DFT results

| Formula | Space group | Functional | Result |
|---|---|---|---|
| TaRb₃Po₃Se | R3m, #160 | r²SCAN+rVV10 | atomisation energy per atom 3.46 eV atom⁻¹; crystallographic density D_x 5.64 g/cm^3; formation energy per atom including spin-orbit coupling -0.796 eV atom⁻¹ |
| BaPdCr2O8 | P-3 | r2SCAN | mean Bader charge on barium atoms 1.69 e; mean Bader charge on palladium atoms 1.33 e; mean Bader charge on chromium atoms 2.16 e; mean Bader charge on oxygen atoms -0.92 e |
| Ni₄MgLa₂Sb₃ | P4̄m2, #115 | r2SCAN | free-carrier plasma energy without interband screening 3.50 eV; unscreened plasma energy (minimum over polarisation directions) 2.83 eV; lowest plasmon energy ħω_pl 14.75 eV; total solar absorptance of an opaque surface 50 %; visible light transmission (VLT) through a 10 nm film 31 %; energy width ΔE of the hyperbolic window 0.00 eV |
| In₂Sr₃As₄ | Pnnm, #58 | r²SCAN+rVV10 | energy separation ΔE to the next valence band 0.00 eV |